Simulation summary

MoTi2Ge2 [C2/m] was studied in r2SCAN+SOC, where its D(E) averaged from about 0.2 eV below to about 0.2 eV above EF equals 0.620 states/eV per atom.
L12 Al3Ti was studied in mBEEF, where its D(E) averaged from about 0.2 eV below to about 0.2 eV above EF equals 0.543 states/eV per atom and its average electron speed at the Fermi level equals 5.401 10⁵ m/s.